With HSE06, we obtain for triclinic Bi2O3 in P1 a calculated energy band gap of 2.64 eV. Experimentally, Bi2O3 (P21/c) has a band gap of 2.9 eV. Calculations on Cs3Br3F in C2/m with HSE06 yield a calculated energy band gap of 2.33 eV. Calculations on C16H24N6O10 in P-1 with r2SCAN+rVV10 yield a calculated energy band gap of 1.37 eV. With HSE06, we obtain for rhombohedral Tl2SrV2O7 in R32 a calculated energy band gap of 3.43 eV. With HSE06, we obtain for monoclinic NaAgCl5 in C2/c a calculated energy band gap of 0.00 eV. Calculations on tetragonal Hf3MnNi12 in P4/mmm with r2SCAN yield a calculated energy band gap of 0.00 eV. Calculations on hexagonal Ba3LuRuIrO9 in P63mc with HSE06 yield a calculated energy band gap of 1.32 eV. Calculations on orthorhombic NpAmO3 in Pnma with r2SCAN+U yield a calculated energy band gap of 0.28 eV. Calculations on tetragonal Ra2H2Te in I4/mmm with r2SCAN+rVV10 yield a calculated energy band gap of 2.17 eV. With HSE06, we obtain for monoclinic Ni2InSe2S in Cc a calculated energy band gap of 0.58 eV. With HSE06, we obtain for monoclinic Pa2SeBr8 in C2/m a calculated energy band gap of 2.02 eV. Calculations on triclinic CdV2(P2O7)2 in P-1 with HSE06 yield a calculated energy band gap of 3.06 eV.